DFT results

## Pd5Pt (P-62m, #189)
MACE-MPA-0 (machine-learned potential) results
frequency of the lowest Γ-point optical mode (negative values denote imaginary frequencies): 62.42 cm^-1

## AlNb3N2 (P6_3/mmc, #194)
HSE06 hybrid DFT results
calculated band gap: 0.0 eV

## Sn2In6Ba (P4/mmm, #123)
optPBE-vdW results
E_form: -0.2 eV/atom

## Ga2Mo2C (P6_3/mmc, #194), -1.6% uniaxial strain parallel to [0001]
GGA-PBEsol results
atomic volume: 14 Å3/atom